Calculated properties

| crystal | space group | system | method | remark | result |
|---|---|---|---|---|---|
| Ta(CH₃OH)(CH₃O)₄(NH)/ε-TaN(101̄1) (N-terminated surface) | - | - | rev-vdW-DF2 | some starts fell apart, so it may be short-lived | net Bader charge on the adsorbate -1.21 e; work function change on adsorption (one adsorbate per 1.96 nm²) -1.19 eV; highest harmonic wavenumber of the adsorbate 3457 cm-1 |
| Nb₂N | P3̄1m | vacancy-mediated Bi diffusion, substitutional on the Nb site, paired with V_Nb | r2SCAN meta-GGA | - | Bader charge of Bi (in the lowest state) -0.61 e; magnetic moment of Bi (in the lowest state) 0 μB; relaxation volume (in the lowest state) 5.3 Å³; shortest Bi-Nb distance (in the lowest state) 2.70 Å; shortest Bi-N distance (in the lowest state) 3.13 Å |
| a-In–Ga–Zn–O with cation ratio In:Ga:Zn = 3:1:1 | - | In atom (neighbours O at 2.12, 2.17, 2.17, 2.20 and 2.36 Å; H at 1.93 Å; nearest metal In at 3.16 Å; 1.93 Å from the defect) at an O vacancy holding two H (charge +2; as one H on metal and a hydroxyl; the missing O was bonded to 3 In and 1 Zn; nearest metals In at 2.1 Å, In at 2.2 Å, Zn at 2.7 Å, In at 2.7 Å and Zn at 2.9 Å) | HSE06 ΔSCF on r2SCAN geometries | not checked against measurements; a learned potential made the glass; without the cell's charged background, about 0.2 eV higher per unit of positive charge | core-level In 3d binding-energy shift (relative to its element's mean in the defect-free film) 0.04 eV |
| non-crystalline Nb₂O₅ | - | reaction Nb-O + CH3OH → Nb-OCH3 + H-O of one molecule with one Nb-O bond, one scissile bond of 2.05 Å selected for a low-lying transition state, with 6 O around the target Nb and 2 Nb around the leaving O, whose other bond is at 135° to it | r2SCAN on r2SCAN+rVV10 geometries | not checked against measurements; a learned potential made the glass; the search is unsure in glasses with a metal | energy of the molecule beside the bond before it reacts (relative to the free gas and the empty glass) -0.45 eV |
| H-terminated Si(110) except at the reaction site | - | reaction SiHCl3(g) → SiCl3* + H* (dissociative adsorption) at two top atoms that face each other across a trough (bare Si and bare Si), periodic surface cell, 1.25 nm² | rev-vdW-DF2//r2SCAN+rVV10 | r2SCAN+rVV10 missed its lab check on barriers | activation barrier (from the adsorbed state) 0.11 eV; transition-state energy (relative to the separated reactants) -0.19 eV; reverse barrier 2.14 eV; overall barrier (largest rise from any state to a later one) 0.11 eV |
| ordered ZnSe₀.₂₅S₀.₇₅ | P4̄3m | substitutional P on the Se site, ordered alloy, at the chemical-potential limit that minimizes the defect formation energy, μ_P = -0.4 eV and μ_Se = -1.5 eV referenced to the elements | r2SCAN with HSE06 band edges + a polaron self-interaction correction | not checked against measurements | formation energy with Fermi level at valence band top (charge 0) 1.20 eV |
| rocksalt MgO/ZnO (111) superlattice | - | 2/2 cation-layer stacking, stress-free, R3̄m symmetry, apc ≤ bpc ≤ cpc | r2SCAN+rVV10 | not checked against measurements | lattice constant a 4.224 Å; lattice constant b 4.224 Å; lattice constant c 4.224 Å; volume per formula unit 18.84 Å³ |
| single-layer TaOI₂ with the NbOI₂-type structure | - | polar input structure, geometry optimized | r2SCAN meta-GGA | not checked against measurements; it has no polar well | valence band maximum relative to the vacuum above -5.272 eV; conduction band minimum relative to the vacuum above -4.040 eV |
| uncovered (111) face of aluminum | - | band of the Ru-C stretch of CH2 bonded to C and Ru (mixed with the skeletal bend at C bonded to three C and Ru; the lower in wavenumber of 2 such; one mode per cell) at the reacting site after the step Ru(dmbd)(CO)3 → Ru(dmbd)(CO)2* + CO* (dmbd = 2,3-dimethylbutadiene), supercell cross-section 1.1 nm² | rev-vdW-DF2 | not checked against measurements; the product may have lower forms | infrared intensity (per cell, field normal to the surface) 0.0 km/mol |
| TS1 (InCl₂(H₂O)-NHIn(OH)₂(H₂O) + H₃PO₄, In–N cleavage, InN cluster model, aq.) | - | 3 further explicit waters, etchant at 1 mol/L, a path on which the metal first binds the new group; at this point: In-O forms | ωB97M-V/SMD//B3LYP-D4 | - | In-N Wiberg bond order (bond to the leaving group) 0.50; intrinsic atomic orbital charge on the central In 1.29 e; intrinsic atomic orbital charge on the leaving N -0.99 e; In-O Wiberg bond order (forming bond) 0.06 |
| ordered Hf₀.₅Zr₀.₅O₂ | Pc | H-Mg pair (Hᵢ–Mg_Hf), total magnetization (μB): 1 for q = +2, 0 for q = +1, metastable minimum for q = +1 | DD-r2SCAN | - | mass-weighted displacement ΔQ between the charge states (+2/+1) 3.09 amu^½ Å; largest displacement of an atom between the charge states (+2/+1) 0.21 Å |
| C2/m β-Ga₂O₃ with 1.67% Bi substitution on the Ga sublattice (6.3×10²⁰ dopants/cm³) | - | neutral dopant in a periodic supercell, site coordinated by 6 O, undoped r2SCAN lattice parameters, without SOC | r2SCAN meta-GGA | not checked against measurements | dopant scattering potential for electrons (rms matrix element times cell volume, between states 0.56 Å⁻¹ apart and 0.92 eV from the band edge) 110 eV Å³ |
| tetragonal (P42/nmc) HfO2 with Ba on 3.12% of the cation sites and W on 3.12% of the cation sites | - | stress-free, one quasi-random Hf30BaWO64 cell | DFT (PBEsol) | the same calculation in r2SCAN+rVV10 missed its lab check; the tetragonal cell is distorted, and is tetragonal only on average | energy relative to the polar Pca21 phase 38.9 meV per formula unit |
| amorphous GeSe with one added Co atom | - | midgap Fermi level | PBEsol on r2SCAN geometries | not checked against measurements; a learned potential made the glass; charge or spin leaves the guest in some cells | most stable charge state 1 e |
| reaction SiH2Cl2* → SiH2Cl* + Cl* on Si-terminated MnP-type RhSi(011) (axes b < a < c) precovered with 8.8 Cl per nm² | - | cell cross-section 1.58 nm^2 | rev-vdW-DF2 | this method missed its lab check on clean surfaces' barriers | activation barrier from the adsorbed reactant 1.68 eV; energy of the transition state relative to the gas-phase reactant 1.36 eV |
| Si-doped layered hexagonal AlN with charge-compensating cation vacancies (Si on 6.25%, vacancies on 2.08% of cation sites), layers held flat | - | εxx = εyy = +2% referred to the wurtzite phase's (0001) plane, one SQS realization, Al₄₄Si₃N₄₈ | r2SCAN+rVV10 | - | mean Bader charge of Al 2.53 e; mean Bader charge of Si 3.19 e; mean Bader charge of N -2.52 e |
| oxygen-vacancy–nitrogen complex near the interface of o-HfO₂(100) grown on a-SiO₂ | - | located 0.7 Å inside the orthorhombic HfO₂ layer from interface 1 | r2SCAN meta-GGA | one site in one model; a lower state of another sort isn't counted; the defect moves or rebonds away from this site; includes a wider rearrangement of the stack; its depth differs with its charge; not checked against measurements | binding energy (positive if bound) relative to a free N atom (Fermi level at the VBM of orthorhombic HfO2) 5.40 eV |
| bare Ag(111) | - | ordered monolayer of the alkyne C8H6 (R-C≡CH → RCC* + ½ H2, R = phenyl), 4.63 molecules per nm², 2 per cell | rev-vdW-DF2 | this kind of calculation missed its lab check; such changes were mostly too negative | change in work function on coating -1.50 eV |
| wurtzite ZnO | P63mc | Si on O's site | DD-RSH-CAM | the host's gap may be too wide | transition level below conduction band (+4/+2) 0.89 eV |
| wurtzite GaN | P63mc | Al on Ga's site next to F on N's site, charge 0 | r2SCAN meta-GGA | such values missed their lab check, which had only other elements | initial-state Ga 2p binding-energy shift from the perfect crystal (one atom 2.8 Å from the defect's centre) 0.71 eV; initial-state Ga 2p binding-energy shift from the perfect crystal (mean over 2 atoms 2.9 Å from the defect's centre) 0.07 eV; initial-state Ga 2p binding-energy shift from the perfect crystal (one atom 3.0 Å from the defect's centre) -0.16 eV; initial-state Ga 2p binding-energy shift from the perfect crystal (one atom 3.5 Å from the defect's centre) -0.06 eV; initial-state Ga 2p binding-energy shift from the perfect crystal (one atom 3.7 Å from the defect's centre) 0.07 eV; initial-state Ga 2p binding-energy shift from the perfect crystal (one atom 3.8 Å from the defect's centre) 0.13 eV |
| bare TiN(100) | - | surface Ti atom (bonded to 5 N, and to F and W of the adsorbate; 0.1 Å above the adsorbate-free surface's top heavy atom; one of 2 alike) beside the adsorbed product of the step WF5* → WF4* + F* (earlier: WF6 dissociates at its bond to F), coverage 0.86 per nm² | r2SCAN ΔSCF on r2SCAN+rVV10 geometries | its lab check passed, but had no case like this; its calibration, in a metal, may not carry over; the product may have lower forms | core-level Ti 2p3/2 binding energy (from the Fermi level, calibrated to one measured line) 454.77 eV |
| gas-phase protolysis Co(Me-amd)2 + HCl → Co(Me-amd)Cl + HMe-amd | - | HMe-amd: N,N'-dimethylacetamidine, Me-amd: N,N'-dimethylacetamidinate | PBE0-D3(BJ)//ωB97X-D3(BJ) | the same calculation in ωB97M-V missed its lab check on transition metals' reaction enthalpies | reaction enthalpy at 298 K -38.6 kJ/mol |
| O-site-doped In₂O₃ (Ia-3) with [I]/([I] + [O]) = 2.08% (9.5×10²⁰ cm⁻³) | - | regularly spaced neutral dopants, constrained to the pristine r2SCAN cell, no SO coupling | HSE06 on r2SCAN geometries | not checked against measurements | theoretical mean energy of the lowest impurity band in the gap (above the valence band edge) 0.15 eV; theoretical bottom of the lowest impurity band in the gap (above the valence band edge) 0.02 eV; theoretical top of the lowest impurity band in the gap (above the valence band edge) 0.29 eV; filling of the lowest impurity band in the gap 100 %; share on I of the lowest impurity band in the gap 18 %; share on I's neighbors of the lowest impurity band in the gap 3 % |
| a-In–Ga–Zn–O with cation ratio In:Ga:Zn = 3:2:1 | - | In atom (neighbours O at 2.05, 2.10, 2.15, 2.17, 2.18 and 2.47 Å; nearest metal Ga at 3.20 Å; 3.32 Å from the defect) at interstitial H (charge +1; as a hydroxyl; nearest metals Ga at 2.4 Å, In at 2.6 Å, Ga at 2.7 Å, Ga at 2.7 Å and In at 3.2 Å) | HSE06 ΔSCF on r2SCAN geometries | not checked against measurements; a learned potential made the glass; without the cell's charged background, about 0.2 eV higher per unit of positive charge | core-level In 3d binding-energy shift (relative to its element's mean in the defect-free film) -0.27 eV |